First-principles data

Formula, Symmetry, Method, Remark, Enthalpy of mixing ΔH_mix from the Pmn21 end members Cu2HgSiO4 and Cu2CdSiO4 [meV per atom]
Cu4CdHgSi2O8, Pm, PBEsol+D3(BJ), doubtful: it includes the strain energy of another functional's geometry, -0.483